formula  case  theory  remark  Zn 2p BE shift vs. mean Zn BE of the defect-free film [eV]
amorphous InGaZnO4 (cooled at 270 K/ps)  Zn atom (neighbours O at 1.89, 1.97 and 1.99 Å; H at 1.66 Å; nearest metal Zn at 2.84 Å; 1.66 Å from the defect) at an O vacancy holding one H (charge +1; as H on metal; the missing O was bonded to 2 In and 2 Zn; nearest metals Zn at 1.8 Å, Zn at 1.8 Å, In at 2.6 Å, In at 2.7 Å and Ga at 2.8 Å)  LAK ΔSCF on r2SCAN geometries  not checked against measurements; a learned potential made the glass; without the cell's charged background, about 0.2 eV higher per unit of positive charge  -0.22